First-principles data

Within DSH, Mg$_{2}$ZrO$_{4}$ (Pbam, orthorhombic) is found to have a computed bandgap energy of 7.19 eV. Within HSE06+D3, ZrMo$_{2}$O$_{8}$ (P$\bar{3}$m1, trigonal) is found to have a computed bandgap energy of 4.74 eV. Within HSE06, Sn$_{2}$AlTaO$_{6}$ (R$\bar{3}$, rhombohedral) (at the lattice parameters of Pb$_{2}$AlTaO$_{6}$) (remark: doubtful) is found to have a computed bandgap energy of 2.81 eV. Within N12-SX, MgCd$_{4}$Se$_{5}$ (I$\bar{4}$m2, tetragonal) is found to have a computed bandgap energy of 1.87 eV. Sr$_{3}$Ag$_{2}$Mg$_{2}$P$_{4}$ (P$\bar{3}$m1, trigonal) ((10$\bar{1}$0)-plane biaxial strain: -1%) was studied in TASK, where its computed bandgap energy equals 0.89 eV. MgHg2Se3 (Cm) was studied in HSE06, where its computed bandgap energy equals 0.96 eV. Within HSE06, TiV4W (F-43m) (+2% biaxial strain in the (001) plane) is found to have a computed bandgap energy of 0.00 eV. Within PBEsol+DMFT, Mg$_{2}$TiAl (P4/mmm, tetragonal) is found to have a computed bandgap energy of 0.00 eV. Within GW (G0W0 from r2SCAN), Sc$_{4}$Al$_{3}$N$_{7}$ (R3m, rhombohedral) is found to have a computed bandgap energy of 1.34 eV. Within HSE06, Ge$_{2}$SeTe (R3m, rhombohedral) is found to have a computed bandgap energy of 0.45 eV. B2 RhAl (Pm-3m) was studied in HSE03, where its computed bandgap energy equals 0.00 eV. Ca$_{2}$C$_{3}$ (C2/m, monoclinic) was studied in HSE06, where its computed bandgap energy equals 1.79 eV. Tl$_{2}$CdZnF$_{6}$ (P4/mmm, tetragonal) was studied in HSE06, where its computed bandgap energy equals 5.13 eV. Within GLLB-SC, CaHgO$_{2}$ (R$\bar{3}$m, rhombohedral) is found to have a computed bandgap energy of 4.42 eV. Within AM05, In4PAsSb2 (P3m1) is found to have a computed bandgap energy of 0.00 eV. Within HSEsol, BaLa$_{3}$Al$_{8}$ (P3m1, trigonal) is found to have a computed bandgap energy of 0.00 eV.